GaPtV6 (Pm-3, cubic) by DFT (r2SCAN) => total magnetic moment per atom 0.0 μB/atom